First-principles data

Q: What does r²SCAN give for NaAlS2 in R3m, no. 160?
A: The average electron effective mass is 0.46 m_e.

Q: What does r²SCAN+D3(BJ) give for ordered Ta3Te1.5S0.5 in Amm2, no. 38?
A: The formation enthalpy is -0.40 eV atom⁻¹.

Q: What does GGA-PBEsol give for AlInV2O8 in C2/m, no. 12?
A: The B_0 is 97 GPa.

Task: estimate the r²SCAN result for MgRh2Al in P4/mmm, no. 123.
Answer: B_0 174 GPa

Q: What does GGA-PBEsol give for Cu2InGaO4 in P-6m2, no. 187?
A: The formation enthalpy is -1.22 eV atom⁻¹.

Q: What does PET-OMat-S (machine-learned potential) give for TiNbSnC in P-6m2, no. 187?
A: The lowest zone-center optical phonon frequency (negative if imaginary) is 75.54 cm^-1.

Task: estimate the HSE result for ScAuS2 in R-3m, no. 166.
Answer: calculated band gap 2.22 eV

Q: What does LAK give for ScHfN2 in R-3m, no. 166?
A: The average DOS within approximately ±0.2 eV of the Fermi level is 0.218 states/eV per atom and the Fermi velocity averaged over the Fermi surface is 8.908 10⁵ m/s.

Q: What does HSEsol give for FeCo3Al2 in P4/mmm, no. 123?
A: The volume per atom is 11.3 Å³ per atom.

Q: What does rVV10 give for PbSe (lead monoselenide) in P4/nmm, no. 129?
A: The calculated band gap is 0.16 eV.
In experiments on PbSe (cubic, Fm-3m), the band gap is 0.27 eV (300 K).

Task: estimate the GGA-PBEsol result for CsKCdS2 in P3m1, no. 156.
Answer: orientationally averaged effective hole mass (harmonic average) 2.094 m_e

Task: estimate the r²SCAN result for NbRuAl in Cmcm, no. 63.
Answer: average DOS within approximately ±0.2 eV of the Fermi level 0.430 states/eV per atom, direction-averaged Drude plasma frequency 3.831 eV and orientation-averaged ρλ product 16.27 10⁻¹⁶ Ω m²